Ba2 Co1 O6 Os1 [Fm$\bar{3}$m] was studied in PBEsol+SOC (remark: not the ground state), where its theoretical band gap equals 0.00 eV.